DD-PBE0 on HSE06 geometries run on β-SiC, substitutional O on the C site next to a vacant C site, 3C polytype, charge +1, spin 1/2, about Cs symmetry, nucleus: C with 4 Si at 1.87 to 1.90 Å, 1.87 Å from the atom with the most spin, mean of 2 alike finished: ¹³C Fermi contact term a = 24.6 MHz, ¹³C anisotropic hyperfine parameter b (A∥ = a + 2b) = 5.67 MHz, Voronoi atomic spin population ρ = 0.056 electrons
r2SCAN on HSE06 geometries run on cubic diamond (C), substitutional Mg atom, charge +1, spin 3/2, about Td symmetry, nucleus: C with 4 C at 1.52 to 1.55 Å, 2.31 Å from the atom with the most spin, mean of 12 alike (remark: in a test radical the isotropic part was over 25% off the all-electron value) finished: ¹³C Fermi contact term a = 10.0 MHz, ¹³C anisotropic hyperfine parameter b (A∥ = a + 2b) = 2.00 MHz